a-InGaZnO$_4$ (cooling rate 3 K/ps), O atom (bonded to 1 In and 2 Ga at 1.83 to 2.35 Å), sample 4, generated by quenching, no defect introduced by LAK on r2SCAN geometries (remark: such values missed their lab check; a learned potential made the glass) -> quadrupole coupling C_Q of ¹⁷O 5.27 MHz